DFT results

Calculations on a C atom (in C8H21N3Ta; bonded to 2 H, N and C; one of 2 alike) of the adsorbed product of the step N-Ta(NtBu)(NEt2)2* + NH3 → N-Ta(NtBu)(NH2)(NEt2)* + HNEt2 (earlier: Ta(NtBu)(NEt2)3 binds at N-H and loses NEt2 as HNEt2) on β-Si₃N₄(0001) (6.0 NH₂/nm², 6.0 NH/nm²) (surface coverage 0.67 nm⁻²) with r²SCAN+rVV10 (remark: the product may have lower forms) yield a C–H bond length of 1.10 angstrom, a C–N bond length of 1.45 angstrom, a carbon–carbon bond length of 1.52 angstrom and a z − z(top heavy atom of the adsorbate-free surface) of 3.2 angstrom. With r²SCAN+rVV10, we obtain for a surface C atom (bonded to 3 H, and to O of the adsorbate; 1.0 Å below the adsorbate-free surface's top heavy atom) beside reacted O2 (turned into CH3O2 (with CH3 from the slab, on Si)) on OSiMe3- and OH-terminated amorphous SiO₂ (2.1 and 2.1 per nm², respectively) (surface coverage 0.69 nm⁻²) (remark: one small patch, and a learned potential made the glass; the surface is metastable, as it has a lower form; other products may be lower) a C–H bond length of 1.09 angstrom and a C–O bond length to the adsorbate of 1.41 angstrom. Calculations on a C atom (in CH2; bonded to 2 H, and to 2 Ge of the surface) of reacted CH2 (inserted into a surface Ge-Ge bond) on bare Ge(100), with buckled dimers (p(2×2)) (coverage 0.78 per nm²) with r²SCAN+rVV10 (remark: other products may be lower) yield a C–H bond length of 1.09 angstrom, a min. C-Ge bond length (to surface) of 1.91 angstrom, a longest C–Ge bond length to the surface of 2.08 angstrom and a z − z(top heavy atom of the adsorbate-free surface) of 0.8 angstrom. With r²SCAN+rVV10, we obtain for a C atom (in C2H2F3O2; bonded to H, 2 O and C) of reacted CF3COOH (turned into C2H2F3O2 (with H from the slab, on Si)) on H-capped Si(111) with H bonded 1:1 to the top-layer Si atoms (surface coverage 0.87 nm⁻²) (remark: other products may be lower) a C–H bond length of 1.10 angstrom, a distance from C to its nearest bonded O neighbour of 1.39 angstrom, a longest C-O bond distance of 1.40 angstrom, a carbon–carbon bond length of 1.53 angstrom and a z − z(top heavy atom of the adsorbate-free surface) of 2.6 angstrom. Calculations on a C atom (in C9H21O3Ti; bonded to 3 H and C; one of 6 alike) of the adsorbed product of the step Si-H* + Ti(OiPr)4 → Si-Ti(OiPr)3* + iPrOH on Si₀.₅Ge₀.₅(100)-2×1 with 1 ML of H (one on every dimer atom) (surface coverage 0.82 nm⁻²) with r²SCAN+rVV10 (remark: one random arrangement of the alloy; the product may have lower forms) yield a C–H bond length of 1.09 angstrom, a carbon–carbon bond length of 1.52 angstrom and a z − z(top heavy atom of the adsorbate-free surface) of 4.1 angstrom. With r²SCAN+rVV10, we obtain for a C atom (in C6H17HfN2O; bonded to 3 H and C; one of 2 alike) of the adsorbed product of the step O-Hf(NEtMe)3* + H2O → O-Hf(NEtMe)2(OH)* + HNEtMe (earlier: Hf(NEtMe)4 binds at O-H and loses NEtMe as HNEtMe) on hexagonal La₂O₃(0001) hydroxylated to 10.0 OH groups/nm² (surface coverage 0.83 nm⁻²) (remark: one of several forms of this termination; the surface is metastable, as it has a lower form; the product may have lower forms) a C–H bond length of 1.09 angstrom, a carbon–carbon bond length of 1.53 angstrom and a z − z(top heavy atom of the adsorbate-free surface) of 5.0 angstrom. Calculations on a C atom (bonded to 3 H and Al; one of 2 alike) of intact adsorbed AlMe2(OiPr) on TiN(111) with NH adsorbed at 100% of the lattice positions that the next N atoms would occupy (surface coverage 1.08 nm⁻²) with r²SCAN+rVV10 (remark: an idealized termination) yield a C–H bond length of 1.10 angstrom, a C–Al bond length of 2.00 angstrom and a z − z(top heavy atom of the adsorbate-free surface) of 3.0 angstrom. Calculations on a C atom (in C13H17HfO; bonded to 3 H and C; one of 2 alike) of reacted Hf(MeCp)2Me(OMe) (split into C13H17HfO (on O) and CH3 (on Cu)) on bare Cu₂O(111) surface (surface coverage 0.81 nm⁻²) with r²SCAN+rVV10 (remark: another termination may be more stable; the surface is metastable, as it has a lower form; includes a rearrangement of the slab; other products may be lower) yield a C–H bond length of 1.09 angstrom, a carbon–carbon bond length of 1.49 angstrom and a z − z(top heavy atom of the adsorbate-free surface) of 2.6 angstrom. Calculations on a C atom (bonded to 3 H and Pt; C-Pt 2.06 Å; one of 2 alike) of intact adsorbed Pt(MeCp)Me3 on bare GaAs(110) surface (surface coverage 0.74 nm⁻²) with r²SCAN+rVV10 (remark: partly dissociated, with a bond stretched by over 18%) yield a C–H bond length of 1.09 angstrom and a z − z(top heavy atom of the adsorbate-free surface) of 4.2 angstrom. With r²SCAN+rVV10, we obtain for a C atom (bonded to 3 H and C) of intact adsorbed acetic acid on hydroxylated monoclinic HfO2(001), with 7.6 bridging OH per nm² (coverage 0.95 per nm²) (remark: at best metastable, as a reacted form is lower) a C–H bond length of 1.09 angstrom, a carbon–carbon bond length of 1.49 angstrom and a z − z(top heavy atom of the adsorbate-free surface) of 3.1 angstrom. With r²SCAN+rVV10, we obtain for a C atom (bonded to H, O and 2 C) of intact adsorbed iPrOH on hydroxylated (0001) surface of wurtzite ZnO with 5.6 bridging OH groups per nm² (surface coverage 0.92 nm⁻²) (remark: the slab has an unscreened polarization field; at best metastable, as a reacted form is lower; a bond of the surface opens) a C–H bond length of 1.10 angstrom, a C–O bond length of 1.43 angstrom, a carbon–carbon bond length of 1.52 angstrom and a z − z(top heavy atom of the adsorbate-free surface) of 1.6 angstrom. With r²SCAN+rVV10, we obtain for a C atom (in C7H11NZr; bonded to H, 2 C and Zr; one of 5 alike) of the adsorbed product of the step O-H* + O-Zr(C5H5)(NMe2)2* → (O)2Zr(C5H5)(NMe2)* + HNMe2 (earlier: ZrCp(NMe2)3 binds at O-H and loses NMe2 as HNMe2) on ZrO₂(-111) (monoclinic, hydroxylated, bridging OH at 4.5 nm⁻²) (surface coverage 0.75 nm⁻²) (remark: the product may have lower forms) a C–H bond length of 1.08 angstrom, a smallest bonded C–C distance of 1.41 angstrom, a largest bond length d(C–C) of 1.42 angstrom, a C–Zr bond length of 2.54 angstrom and a z − z(top heavy atom of the adsorbate-free surface) of 2.5 angstrom.